Simulation summary

compound, symmetry, system, functional, mean NN distance [Å], min. Cu–1NN distance [Å], first-shell Cu bond distance (max.) [Å]
Cu2InGaO4, Pmma, "+4.5% [001] uniaxial strain, lateral dimensions fixed", PBE, 1.940, 1.875, 1.876